Computed values

1. monoclinic Nb2TaSiGe5 (C2, no. 5): LAK (remark: doubtful: it includes the strain energy of another functional's geometry) formation energy -0.21 eV atom⁻¹
2. Ge3NO4F3 (R3): HSE (remark: doubtful: it includes the strain energy of another functional's geometry) formation energy -1.17 eV atom⁻¹
3. tetragonal FePt4Pd3 (I4/mmm, no. 139): GGA-PBEsol formation energy -0.11 eV atom⁻¹
4. triclinic ordered Ba5N2Se0.5S1.5 (P1, no. 1): r²SCAN formation energy -1.33 eV atom⁻¹